Relaxed structures from a DFT study of Ti on In's site at the P core of the 30° Shockley partial in InP (F-43m)

They can include metastable forms and reference structures, such as a clean host or a free molecule. Learned potentials proposed many of the starting structures, and made any amorphous part.

The defect in the dipole's cell (In287P288Ti, net moment 1 μB), relaxed in r2SCAN:
576
Lattice="22.3452 -20.4671 0.9988 21.172 20.4671 -0.9253 0 0 16.707" pbc="T T T"
P 13.006 9.789 -0.404
In 27.549 7.217 -0.256
P 27.514 9.775 -0.256
In 15.435 10.631 -0.273
In 29.909 10.643 -0.342
P 17.893 6.387 -0.226
P 25.142 6.372 -0.195
In 20.313 7.226 -0.191
P 20.286 9.782 -0.206
In 22.7 10.629 -0.202
P 15.468 13.192 -0.247
P 22.704 13.186 -0.161
In 17.893 14.042 -0.17
In 25.111 14.039 -0.197
In 25.217 3.816 -0.135
P 17.968 16.6 -0.075
P 25.141 16.596 -0.113
In 20.392 17.468 -0.053
In 15.836 0.44 0.04
In 22.937 0.411 0.023
P 13.491 -0.475 0.143
In 27.997 -2.981 0.235
In 13.54 -3.029 0.293
P 30.53 -7.233 0.394
P 32.977 -3.743 0.369
In 11.17 -6.548 0.492
In 32.95 -6.322 0.485
P 11.212 -4.027 0.507
P 8.736 -7.282 0.619
In 6.359 -2.994 0.73
In 35.418 -2.927 0.85
P 6.498 -0.44 0.993
In 4.128 0.443 1.016
P 42.969 -0.441 1.104
In 40.574 0.424 1.169
P 4.408 2.987 1.25
P 35.622 -0.395 1.281
In 6.865 3.772 1.336
P 6.931 6.345 1.439
In 35.927 3.886 1.519
P 9.857 -0.578 1.6
P 35.969 6.438 1.559
In 9.358 7.196 1.621
P 11.882 2.919 1.727
P 33.522 3.127 1.69
In 31.145 7.287 1.703
P 31.129 9.834 1.731
In 11.794 10.67 1.666
In 14.295 3.821 1.849
P 14.242 6.379 1.765
P 28.762 6.385 1.827
P 16.654 9.784 1.825
In 26.311 10.625 1.839
In 28.826 3.824 1.888
P 21.524 6.375 1.904
In 16.667 7.226 1.853
In 23.936 7.221 1.893
P 23.904 9.778 1.883
In 19.075 10.631 1.882
P 19.094 13.19 1.921
P 26.306 13.182 1.877
In 21.509 14.043 1.937
P 31.264 -0.455 1.979
P 19.181 2.975 1.954
P 26.426 2.968 1.957
In 21.595 3.82 1.969
P 21.57 16.601 2.031
In 23.98 17.468 2.002
P 24.173 -0.444 2.109
In 12.179 0.397 2.138
In 19.34 0.425 2.132
In 26.574 0.413 2.071
P 16.938 -0.428 2.183
P 19.533 -17.483 2.3
In 21.94 -16.621 2.253
P 22.007 -14.062 2.338
In 24.422 -13.213 2.344
In 21.995 -6.394 2.34
P 21.927 -3.839 2.263
In 17.098 -2.981 2.298
In 24.341 -2.995 2.27
In 33.51 0.659 2.333
In 17.2 -13.193 2.399
P 24.446 -10.654 2.374
P 17.201 -10.639 2.427
In 19.609 -9.794 2.377
In 26.868 -9.811 2.419
P 26.857 -7.252 2.386
P 19.582 -7.238 2.358
In 14.75 -6.402 2.447
P 14.703 -3.845 2.405
P 29.233 -3.841 2.357
In 31.653 -2.952 2.394
In 29.279 -6.398 2.461
In 9.936 -3.051 2.479
P 31.727 -10.694 2.564
In 12.373 -9.816 2.566
P 12.354 -7.265 2.609
P 34.164 -7.221 2.601
In 7.535 -6.44 2.717
In 36.598 -6.4 2.829
P 7.555 -3.892 2.772
Ti 7.889 0.428 2.843
P 36.66 -3.84 2.921
In 39.107 -3.008 3.019
P 2.984 -0.442 3.103
P 39.374 -0.459 3.239
In 0.596 0.436 3.161
In 36.983 0.373 3.351
P 8.143 2.827 3.421
P 37.1 2.959 3.572
P 10.583 6.3 3.732
In 34.773 7.269 3.665
In 10.586 3.716 3.762
In 32.379 3.986 3.806
P 32.344 6.515 3.795
In 13.001 7.209 3.836
P 13.005 9.783 3.774
In 29.925 10.657 3.833
In 27.556 7.235 3.917
P 27.524 9.792 3.918
In 15.431 10.636 3.903
P 15.456 13.199 3.93
P 15.524 2.97 3.972
P 30.035 2.966 3.964
In 17.952 3.817 4.028
In 25.217 3.821 4.037
P 17.888 6.374 3.952
P 25.151 6.378 3.979
In 20.308 7.222 3.987
P 20.288 9.781 3.971
In 22.703 10.635 3.975
P 22.72 13.196 4.014
In 17.882 14.041 4.011
In 25.13 14.058 3.978
In 30.122 0.386 4.106
P 22.814 2.969 4.064
P 17.947 16.599 4.114
P 25.201 16.624 4.061
In 20.367 17.465 4.127
P 27.731 -0.453 4.197
P 20.577 -0.438 4.206
In 15.645 0.424 4.229
In 22.973 0.417 4.188
P 23.135 -17.474 4.34
In 25.556 -16.617 4.343
In 20.718 -2.99 4.346
In 18.319 -16.629 4.397
P 25.631 -14.059 4.436
In 20.796 -13.21 4.431
P 23.208 -7.245 4.436
In 18.377 -6.395 4.449
P 18.315 -3.841 4.379
P 25.564 -3.849 4.378
In 27.983 -2.996 4.419
P 13.202 -0.435 4.355
P 18.389 -14.066 4.474
In 28.056 -13.215 4.5
P 28.093 -10.653 4.518
P 20.813 -10.65 4.463
In 16 -9.799 4.526
In 23.227 -9.802 4.458
P 15.974 -7.247 4.517
In 25.628 -6.405 4.463
P 32.991 -3.73 4.543
In 13.468 -2.985 4.472
P 13.6 -10.654 4.621
In 30.52 -9.798 4.63
P 30.534 -7.225 4.569
In 11.109 -6.349 4.666
In 32.954 -6.313 4.66
P 11.047 -3.755 4.676
P 8.732 -7.256 4.797
In 6.441 -2.968 4.889
P 6.775 -0.391 4.934
In 35.458 -2.97 5.021
In 4.306 0.432 5.13
In 33.595 0.652 5.131
P 42.889 -0.443 5.291
In 40.498 0.428 5.372
P 4.454 2.986 5.416
P 35.843 -0.471 5.484
In 6.889 3.83 5.474
P 6.937 6.386 5.588
In 35.953 3.894 5.678
P 35.977 6.444 5.741
In 9.37 7.208 5.789
In 11.797 10.676 5.841
P 11.847 2.888 5.933
P 33.565 3.104 5.862
P 14.232 6.361 5.948
In 31.139 7.297 5.902
P 31.127 9.841 5.913
In 14.277 3.798 6.037
In 28.814 3.83 6.03
P 28.756 6.39 6
In 16.659 7.218 6.027
P 16.65 9.778 5.998
In 26.311 10.622 6.015
P 19.189 2.974 6.128
P 26.417 2.968 6.131
In 21.602 3.82 6.144
P 21.527 6.375 6.079
In 23.939 7.22 6.067
P 23.903 9.777 6.059
In 19.073 10.627 6.056
P 19.097 13.186 6.092
P 26.3 13.178 6.058
In 21.511 14.045 6.106
P 31.47 -0.382 6.181
P 21.578 16.604 6.193
In 23.987 17.481 6.156
P 16.959 -0.436 6.275
P 24.146 -0.448 6.301
In 19.356 0.424 6.266
In 26.537 0.414 6.272
In 21.924 -16.616 6.432
P 21.924 -3.84 6.449
P 19.515 -17.48 6.477
P 22.001 -14.058 6.515
In 24.415 -13.201 6.521
P 24.447 -10.643 6.549
P 19.581 -7.237 6.543
In 21.993 -6.395 6.521
P 14.705 -3.856 6.529
P 29.26 -3.817 6.53
In 17.098 -2.988 6.452
In 24.337 -2.997 6.452
In 17.207 -13.19 6.576
P 17.203 -10.635 6.611
In 19.611 -9.793 6.558
In 26.87 -9.801 6.597
P 26.867 -7.24 6.562
In 14.755 -6.412 6.603
In 29.291 -6.38 6.637
In 31.683 -2.907 6.57
In 12.097 0.4 6.557
P 31.731 -10.685 6.737
In 12.373 -9.822 6.701
P 12.355 -7.271 6.693
P 34.163 -7.218 6.777
In 7.523 -6.437 6.899
In 9.928 -3.097 6.91
In 36.597 -6.401 7.018
P 7.524 -3.885 6.985
P 36.649 -3.844 7.128
In 39.088 -2.993 7.208
P 3.016 -0.424 7.186
In 7.673 0.446 7.22
In 0.617 0.436 7.277
P 39.315 -0.441 7.462
In 36.922 0.453 7.606
P 8.094 2.963 7.583
P 9.926 -0.626 7.738
P 37.1 3.009 7.762
In 34.761 7.281 7.841
In 10.564 3.746 7.946
P 10.577 6.324 7.91
P 13.007 9.791 7.949
In 32.365 3.902 7.954
P 32.353 6.457 7.962
In 12.998 7.219 8.013
In 29.906 10.648 8.01
P 15.557 2.976 8.146
P 29.999 3 8.129
P 17.896 6.388 8.127
In 27.549 7.218 8.097
P 20.285 9.782 8.148
P 27.513 9.775 8.096
In 15.436 10.632 8.08
P 15.469 13.193 8.106
In 30.178 0.452 8.211
P 22.811 2.965 8.245
In 17.97 3.836 8.199
In 25.218 3.816 8.218
P 25.143 6.372 8.158
In 20.315 7.227 8.162
In 22.699 10.628 8.151
P 22.7 13.185 8.192
In 17.893 14.043 8.183
In 25.105 14.037 8.156
P 25.131 16.592 8.239
P 27.783 -0.436 8.344
P 17.968 16.601 8.277
In 20.39 17.47 8.298
P 20.531 -0.434 8.391
In 15.856 0.441 8.385
In 22.937 0.411 8.376
P 23.142 -17.475 8.503
In 25.564 -16.613 8.503
In 20.7 -2.986 8.523
P 13.518 -0.481 8.486
In 18.331 -16.619 8.584
P 25.633 -14.056 8.602
In 20.8 -13.205 8.612
P 20.819 -10.647 8.642
In 23.232 -9.799 8.637
P 23.215 -7.241 8.613
In 18.362 -6.39 8.628
In 25.634 -6.397 8.639
P 18.292 -3.833 8.557
P 25.577 -3.84 8.553
In 13.547 -3.036 8.643
In 27.997 -2.981 8.589
P 18.393 -14.058 8.655
In 28.061 -13.221 8.675
P 28.094 -10.657 8.693
In 15.984 -9.795 8.705
P 15.954 -7.238 8.698
P 30.531 -7.228 8.746
P 32.978 -3.74 8.723
P 13.574 -10.628 8.798
In 30.52 -9.801 8.806
In 11.175 -6.567 8.835
In 32.951 -6.32 8.838
P 11.224 -4.051 8.842
P 8.733 -7.275 8.968
In 6.346 -3.002 9.088
In 35.419 -2.926 9.204
P 6.394 -0.439 9.227
In 4.06 0.471 9.35
P 42.968 -0.439 9.454
In 40.572 0.424 9.522
P 35.626 -0.394 9.637
P 4.408 3.005 9.603
In 6.859 3.833 9.662
P 6.924 6.389 9.779
In 35.927 3.887 9.874
P 35.969 6.439 9.914
P 9.972 -0.636 9.982
P 33.522 3.126 10.043
In 9.361 7.208 9.973
In 11.797 10.675 10.019
P 11.893 2.923 10.074
P 14.246 6.384 10.119
In 31.145 7.287 10.055
P 31.128 9.834 10.082
In 14.304 3.827 10.2
In 28.826 3.824 10.242
P 28.761 6.385 10.18
In 16.671 7.229 10.206
In 23.937 7.222 10.247
P 16.655 9.787 10.179
P 23.904 9.778 10.237
In 19.076 10.633 10.235
In 26.312 10.625 10.192
P 26.305 13.182 10.228
P 31.266 -0.454 10.332
P 19.183 2.975 10.308
P 26.426 2.967 10.311
In 21.597 3.82 10.322
P 21.525 6.376 10.258
P 19.093 13.191 10.275
In 21.507 14.044 10.29
In 26.573 0.413 10.425
P 21.567 16.602 10.384
In 23.977 17.468 10.354
P 16.945 -0.428 10.535
P 24.172 -0.444 10.463
In 12.242 0.41 10.488
In 19.345 0.425 10.486
In 21.938 -16.619 10.605
P 21.926 -3.838 10.617
In 24.341 -2.995 10.625
P 19.532 -17.483 10.653
P 22.007 -14.061 10.691
In 24.422 -13.21 10.698
P 24.446 -10.651 10.728
In 19.61 -9.794 10.731
P 19.582 -7.238 10.712
P 26.858 -7.249 10.74
In 21.995 -6.394 10.694
P 29.233 -3.839 10.711
In 17.101 -2.981 10.65
In 31.654 -2.951 10.748
In 33.512 0.659 10.687
In 17.2 -13.193 10.753
P 17.201 -10.638 10.781
In 26.867 -9.808 10.774
In 14.751 -6.406 10.799
In 29.28 -6.396 10.815
P 14.708 -3.849 10.757
In 9.961 -3.102 10.825
P 31.729 -10.684 10.917
In 12.374 -9.821 10.919
P 12.356 -7.271 10.959
P 34.165 -7.217 10.954
In 7.532 -6.434 11.069
P 7.558 -3.881 11.126
In 36.601 -6.397 11.182
In 7.823 0.431 11.162
P 36.662 -3.838 11.274
In 39.109 -3.007 11.373
P 2.974 -0.44 11.457
In 0.587 0.435 11.518
P 39.38 -0.458 11.596
In 36.987 0.374 11.707
P 8.137 2.93 11.734
P 37.101 2.959 11.926
In 34.773 7.271 12.02
In 10.595 3.728 12.102
P 10.586 6.311 12.083
P 32.343 6.515 12.148
P 13.007 9.789 12.127
In 32.38 3.986 12.159
In 13.002 7.216 12.189
In 29.924 10.657 12.184
P 15.526 2.971 12.325
P 30.035 2.967 12.317
P 17.888 6.375 12.306
P 25.151 6.377 12.332
In 20.308 7.222 12.341
In 27.556 7.235 12.27
P 20.287 9.78 12.324
P 27.523 9.791 12.272
In 15.433 10.639 12.257
In 22.701 10.632 12.329
P 15.458 13.202 12.284
In 25.125 14.049 12.331
P 22.813 2.968 12.418
In 17.953 3.818 12.381
In 25.217 3.82 12.391
P 22.715 13.192 12.367
In 17.883 14.043 12.366
P 25.191 16.611 12.413
In 22.971 0.416 12.543
In 30.123 0.386 12.46
P 17.948 16.601 12.469
In 20.369 17.465 12.482
P 27.732 -0.453 12.551
P 20.576 -0.438 12.563
In 15.661 0.426 12.586
P 23.132 -17.474 12.692
In 25.551 -16.61 12.698
P 25.564 -3.85 12.733
P 18.314 -3.84 12.734
In 20.717 -2.99 12.7
P 13.224 -0.437 12.71
In 18.32 -16.629 12.751
P 18.39 -14.066 12.828
P 25.63 -14.054 12.791
In 20.798 -13.21 12.786
P 20.813 -10.65 12.818
In 23.228 -9.803 12.814
P 23.208 -7.245 12.791
In 18.375 -6.394 12.804
In 25.629 -6.407 12.819
In 13.476 -2.989 12.824
In 27.984 -2.996 12.774
In 28.055 -13.21 12.861
P 28.093 -10.648 12.874
In 16 -9.799 12.881
P 15.972 -7.246 12.873
P 30.535 -7.223 12.923
P 32.992 -3.729 12.897
P 13.599 -10.651 12.978
In 30.521 -9.796 12.986
In 11.114 -6.364 13.021
In 32.955 -6.312 13.014
P 11.06 -3.774 13.031
P 8.732 -7.257 13.147
In 6.432 -2.997 13.258
In 35.459 -2.969 13.375
P 6.727 -0.437 13.359
In 4.289 0.428 13.492
In 33.596 0.653 13.485
P 42.9 -0.443 13.657
In 40.506 0.427 13.731
P 35.844 -0.471 13.838
P 4.445 2.982 13.767
In 6.883 3.815 13.821
P 6.935 6.376 13.943
In 35.953 3.895 14.032
P 35.977 6.444 14.095
In 9.366 7.206 14.142
P 33.566 3.104 14.216
In 11.796 10.675 14.195
P 11.841 2.89 14.279
P 14.23 6.361 14.3
In 31.139 7.297 14.254
P 31.127 9.841 14.265
In 14.272 3.797 14.387
In 28.814 3.83 14.384
P 21.526 6.374 14.433
P 28.756 6.39 14.353
In 16.658 7.218 14.381
In 23.938 7.219 14.421
P 16.65 9.778 14.352
P 23.902 9.775 14.413
In 19.072 10.627 14.41
In 26.31 10.619 14.37
P 19.097 13.186 14.447
P 26.299 13.174 14.412
P 31.471 -0.383 14.535
P 19.187 2.974 14.483
P 26.417 2.968 14.484
In 21.6 3.819 14.498
In 21.512 14.044 14.462
P 21.579 16.603 14.549
In 23.99 17.475 14.513
P 16.955 -0.435 14.641
In 19.353 0.424 14.625
In 26.537 0.414 14.625
P 24.146 -0.448 14.655
P 19.516 -17.481 14.831
In 21.925 -16.618 14.787
P 21.923 -3.84 14.803
In 17.097 -2.988 14.809
In 24.337 -2.998 14.806
P 22.003 -14.06 14.87
In 17.207 -13.19 14.929
In 24.418 -13.203 14.879
P 24.448 -10.645 14.905
In 19.611 -9.793 14.911
P 19.58 -7.237 14.897
P 26.868 -7.244 14.919
In 21.993 -6.395 14.875
P 14.704 -3.854 14.889
P 29.26 -3.818 14.884
In 31.683 -2.907 14.924
In 12.096 0.399 14.894
P 17.202 -10.635 14.966
In 26.873 -9.807 14.959
In 14.754 -6.409 14.96
In 29.291 -6.381 14.992
P 31.73 -10.687 15.091
In 12.372 -9.817 15.06
P 12.353 -7.266 15.059
P 34.162 -7.218 15.131
In 7.527 -6.451 15.257
P 7.533 -3.904 15.344
In 9.933 -3.103 15.255
In 36.597 -6.401 15.373
P 36.649 -3.844 15.482
In 39.088 -2.993 15.563
P 3.039 -0.432 15.565
In 0.636 0.432 15.647
In 7.68 0.44 15.599
P 39.316 -0.442 15.817
P 8.089 2.961 15.938
P 9.934 -0.629 16.047
In 36.923 0.453 15.96
P 37.101 3.008 16.116
In 34.76 7.282 16.195
In 10.561 3.741 16.3
In 32.365 3.902 16.307
P 10.575 6.32 16.262
P 32.352 6.457 16.315
In 12.996 7.217 16.366
P 15.549 2.975 16.499
P 29.999 3 16.482
In 30.178 0.452 16.564
P 22.81 2.965 16.598
In 17.964 3.834 16.553
P 20.531 -0.434 16.747
P 27.784 -0.437 16.697
P 23.143 -17.477 16.859
In 18.332 -16.62 16.938
In 25.565 -16.621 16.858
P 18.292 -3.833 16.912
P 25.577 -3.841 16.906
In 20.7 -2.986 16.877
P 18.394 -14.059 17.008
P 25.636 -14.064 16.959
In 20.8 -13.206 16.965
In 28.07 -13.245 17.039
P 20.819 -10.648 16.995
In 23.232 -9.8 16.992
P 23.216 -7.242 16.967
In 18.362 -6.39 16.982
In 25.635 -6.398 16.992
P 28.096 -10.675 17.053
In 15.984 -9.794 17.058
P 15.953 -7.237 17.053
P 13.573 -10.627 17.154
In 30.518 -9.807 17.162
